Simulation summary

- MnTlSbS3 (space group P2_1/m, #11): r2SCAN+rVV10 separation of the two highest valence bands in the VBM spin channel 0.10 eV
- intermetallic BaAlSn2 (space group Cmcm, #63): r2SCAN meta-GGA mean Bader atomic volume of barium 29.7 Å³, mean Bader atomic volume of aluminum 16.0 Å³, mean Bader atomic volume of tin 38.2 Å³
- C6H6NO6P (space group P2_1, #4): HSE06 hybrid DFT theoretical smallest direct band-gap energy Eg,dir 3.75 eV, theoretical band gap with SOC 3.75 eV
- RbCaMnCl6 (rubidium calcium manganese chloride) (space group C2, #5): r2SCAN+U+rVV10 mean atomic volume 30.2 Å³/atom
- Ti2Mn3Si4 (titanium manganese silicide) (space group Cmce, #64): r2SCAN meta-GGA m(Ti) -0.07 Bohr magnetons
- CoFeLa2Ge2C (space group Cm, #8): r2SCAN meta-GGA modulus of rigidity 47.8 GPa, elastic modulus (E) 121 GPa, Poisson coefficient 0.26, density ρ 6.94 g/cm3, K 81.5 GPa, universal anisotropic index 1.3
- intermetallic Mn3Ir4Ga (space group Pmmm, #47): r2SCAN meta-GGA (remark: metallic, and in good metals electrons carry most of the heat) B/G ratio 2.09, longitudinal speed of sound 5.06 km s⁻¹, shear wave velocity 2.73 km s⁻¹, average sound velocity 3.05 km s⁻¹, T_Debye 377 K, lower limit of lattice thermal conductivity 1.0 W/mK
- K3YOs2O9 (potassium yttrium osmium oxide) (space group P-3m1, #164): r2SCAN meta-GGA Os-site μ_spin magnitude (incl. SOC) 0.27 Bohr magnetons